Simulation summary

Compound  Space group  System  Theory  Remark  Result
SnMgPd  F-43m  -  HSE03  without LO-TO splitting  highest-frequency Γ mode without LO–TO splitting 224 cm^-1
Al2InNSb2  Imm2  -  DFT-HSE06  doubtful: it includes the strain energy of another functional's geometry  formation energy -0.27 eV per atom
Br3F  Cmc21  -  HSE06+D3  -  longest F–X distance (X = first-shell neighbor) 1.840 Å
NbRhCo2  P4/mmm  -  SevenNet-l3i5 (machine-learned potential)  -  Hill-averaged shear modulus G_H 55.21 GPa; Hill Young's modulus E_H 152.1 GPa; elastic tensor component C11 292.1 GPa; elastic tensor component C12 179.2 GPa; elastic tensor component C13 175.4 GPa; elastic tensor component C33 234.1 GPa
Sc2HgSeTe3  P1  at the lattice parameters of HgAl2SeTe3  optPBE-vdW  -  calculated energy band gap 0.96 eV
Ag4CdCaS4  C2/m  -  DFT-HSE06  -  volumetric mass density 5.768 g/cm^3; average distance from each atom to its closest neighbor 2.669 Å; lattice parameter a 15.47 Å; b-axis lattice constant 4.171 Å; unit cell dimension c 7.151 Å; interaxial angle β in the conventional cell 117.3 °
Zr2TaS6  P-3m1  -  r²SCAN+D3(BJ)  -  mean atomic volume 21.5 Å³ per atom
PdAlO2  R-3m  -  DFT-r2SCAN  -  mean atomic volume 10.4 Å³ per atom
1T-PdSe2  -  -  rev-vdW-DF2  doubtful  mean Fermi velocity ⟨v_F⟩ 5.322 10⁵ m/s
WSi  P4/nmm  [100] axis strained uniaxially by +2%  DFT (LDA)  -  lowest optical phonon frequency at Γ (imaginary shown as negative) 168.4 cm^-1
ordered MoSn1.5Si0.5  Fmm2  -  DFT-PBEsol  -  Debye characteristic temperature from elastic data 397.6 K
CoPtHf4  P4/mmm  -  DFT-r2SCAN  -  net magnetic moment μ 0.14 μB/atom